Computed values

crystal  case  method  remark  E − E(AbBcBbA BcCaCcB) [meV per unit cell]  van der Waals gap (distance between facing atomic planes) [Å]  electrostatic potential step Δφ across the slab (vacuum above minus below) [mV]
a bilayer of MoSiGeN4 (N-Si-N-Mo-N-Ge-N from the bottom) on WSi2N4 midway between AbBcBbA BcCaCcB and AbBcBbA CaAbAaC stacking  sites lettered from the bottom, anions in capitals, strained to a common lattice  rev-vdW-DF2  not checked against measurements  12.35  3.082  -569.5